Formula & Case & Functional & Remark & Result \\
\hline
free pair of neutral nickel and iodine atoms & lowest electronic state found, the interaction energy over the bare nuclei's repulsion & scalar-relativistic r²SCAN & not checked against measurements & screening function (2.2 Å apart) -0.000303 \\
free pair of neutral boron and magnesium atoms & lowest electronic state found, the interaction energy over the bare nuclei's repulsion & scalar-relativistic r²SCAN & not checked against measurements & screening function (1.3 Å apart) 0.0123; screening function (1.4 Å apart) 0.00877; screening function (1.5 Å apart) 0.00581; screening function (1.6 Å apart) 0.00347; screening function (1.8 Å apart) 0.000469; screening function (2 Å apart) -0.00102 \\
an isolated pair of neutral Pb and Bi atoms & lowest electronic state found, the interaction energy over the bare nuclei's repulsion & scalar-relativistic r²SCAN & not checked against measurements & screening function (1 Å apart) 0.00465; screening function (1.1 Å apart) 0.00327 \\
free pair of neutral nitrogen and tungsten atoms & lowest electronic state found, the interaction energy over the bare nuclei's repulsion & scalar-relativistic r²SCAN & not checked against measurements & screening function (0.2 Å apart) 0.219; screening function (0.25 Å apart) 0.167; screening function (0.3 Å apart) 0.130; screening function (0.35 Å apart) 0.102; screening function (0.4 Å apart) 0.0804; screening function (0.45 Å apart) 0.0641 \\
an isolated pair of neutral Mo and Hg atoms & lowest electronic state found, the interaction energy over the bare nuclei's repulsion & scalar-relativistic r²SCAN & not checked against measurements & screening function (0.4 Å apart) 0.0636; screening function (0.45 Å apart) 0.0499; screening function (0.5 Å apart) 0.0395; screening function (0.6 Å apart) 0.0260; screening function (0.7 Å apart) 0.0177; screening function (0.8 Å apart) 0.0120 \\
an isolated pair of neutral Ca and Br atoms & lowest electronic state found, the interaction energy over the bare nuclei's repulsion & scalar-relativistic r²SCAN & not checked against measurements & screening function (0.25 Å apart) 0.190; screening function (0.3 Å apart) 0.149; screening function (0.35 Å apart) 0.120; screening function (0.4 Å apart) 0.0986; screening function (0.45 Å apart) 0.0788; screening function (0.5 Å apart) 0.0631 \\
free pair of neutral boron and neon atoms & lowest electronic state found, the interaction energy over the bare nuclei's repulsion & scalar-relativistic r²SCAN & not checked against measurements & screening function (0.25 Å apart) 0.276; screening function (0.3 Å apart) 0.232; screening function (0.35 Å apart) 0.199; screening function (0.4 Å apart) 0.167; screening function (0.45 Å apart) 0.138; screening function (0.5 Å apart) 0.112 \\
free pair of neutral sulfur and tin atoms & lowest electronic state found, the interaction energy over the bare nuclei's repulsion & scalar-relativistic r²SCAN & not checked against measurements & screening function (1.2 Å apart) 0.00564; screening function (1.3 Å apart) 0.00396; screening function (1.4 Å apart) 0.00263; screening function (1.5 Å apart) 0.00160; screening function (1.6 Å apart) 0.000798; screening function (1.8 Å apart) -0.000242 \\
an isolated pair of neutral Ti and I atoms & lowest electronic state found, the interaction energy over the bare nuclei's repulsion & scalar-relativistic r²SCAN & not checked against measurements & screening function (0.25 Å apart) 0.175; screening function (0.3 Å apart) 0.135; screening function (0.35 Å apart) 0.106; screening function (0.4 Å apart) 0.0856; screening function (0.45 Å apart) 0.0700; screening function (0.5 Å apart) 0.0577 \\
free pair of neutral xenon and lead atoms & lowest electronic state found, the interaction energy over the bare nuclei's repulsion & scalar-relativistic r²SCAN & not checked against measurements; lacks spin-orbit coupling, which matters here & screening function (3.25 Å apart) -6.22e-06 \\
free pair of neutral helium and bismuth atoms & lowest electronic state found, the interaction energy over the bare nuclei's repulsion & scalar-relativistic r²SCAN & not checked against measurements; lacks spin-orbit coupling, which matters here & screening function (1.2 Å apart) 0.00664; screening function (1.3 Å apart) 0.00495; screening function (1.4 Å apart) 0.00377; screening function (1.5 Å apart) 0.00295; screening function (1.6 Å apart) 0.00240; screening function (1.8 Å apart) 0.00180 \\
free pair of neutral aluminum and xenon atoms & lowest electronic state found, the interaction energy over the bare nuclei's repulsion & scalar-relativistic r²SCAN & not checked against measurements & screening function (1.2 Å apart) 0.00805; screening function (1.3 Å apart) 0.00632; screening function (1.4 Å apart) 0.00492; screening function (1.5 Å apart) 0.00379; screening function (1.6 Å apart) 0.00289; screening function (1.8 Å apart) 0.00165 \\
free pair of neutral manganese and selenium atoms & lowest electronic state found, the interaction energy over the bare nuclei's repulsion & scalar-relativistic r²SCAN & not checked against measurements & screening function (0.25 Å apart) 0.182; screening function (0.3 Å apart) 0.143; screening function (0.35 Å apart) 0.115; screening function (0.4 Å apart) 0.0887; screening function (0.45 Å apart) 0.0695; screening function (0.5 Å apart) 0.0556 \\
an isolated pair of neutral N and Ag atoms & lowest electronic state found, the interaction energy over the bare nuclei's repulsion & scalar-relativistic r²SCAN & not checked against measurements & screening function (0.45 Å apart) 0.0870; screening function (0.5 Å apart) 0.0718; screening function (0.6 Å apart) 0.0473; screening function (0.7 Å apart) 0.0308; screening function (0.8 Å apart) 0.0203; screening function (0.9 Å apart) 0.0137 \\
an isolated pair of neutral Si and Fe atoms & lowest electronic state found, the interaction energy over the bare nuclei's repulsion & scalar-relativistic r²SCAN & not checked against measurements & screening function (0.5 Å apart) 0.0703; screening function (0.6 Å apart) 0.0489; screening function (0.7 Å apart) 0.0348; screening function (0.8 Å apart) 0.0237; screening function (0.9 Å apart) 0.0158; screening function (1 Å apart) 0.0105 \\
an isolated pair of neutral V and As atoms & lowest electronic state found, the interaction energy over the bare nuclei's repulsion & scalar-relativistic r²SCAN & not checked against measurements & screening function (0.6 Å apart) 0.0382; screening function (0.7 Å apart) 0.0268; screening function (0.8 Å apart) 0.0193 \\